WC run on wurtzite GaN in P63mc finished: calculated E_gap = 1.86 eV; vs measured: band gap 3.45 eV (298 K, direct)